Q: What does r²SCAN on HSE06 geometries give for Si on C's site next to interstitial O in 4H-SiC (P63mc) (4H polytype, charge -1, spin 1/2, on the hexagonal site of C, about Cs symmetry, nucleus: Si with 3 C at 1.86 to 1.89 Å and 1 Si at 2.22 Å, 2.22 Å from the atom with the most spin) (remark: this charge is never the stable one; the isotropic part lacks core polarization)?
A: The isotropic ²⁹Si hyperfine coupling a is -187 MHz and the axial ²⁹Si hyperfine coupling b (A∥ = a + 2b) is -28.2 MHz.

Q: What does r²SCAN on HSE06 geometries give for the Te_Si-F_i associate in elemental silicon (charge 0, spin 1/2, about C3v symmetry, nucleus: Si with 3 Si at 2.34 Å and 1 Te at 2.61 Å, with the most spin, mean of 3 alike) (remark: the cell is far too small for this state; sensitive to the k-mesh; the isotropic part lacks core polarization)?
A: The isotropic ²⁹Si hyperfine coupling a is -11.8 MHz and the axial ²⁹Si hyperfine coupling b (A∥ = a + 2b) is -6.57 MHz.